WMoGeSi3 [Amm2], (010)-oriented surface, 4.6 Å thick film | PW91 | E_vac − E_F 4.5 eV
hexagonal GST-124, (10-11)-oriented surface, 11.2 Å thick film | PBE | E_vac − E_F 4.8 eV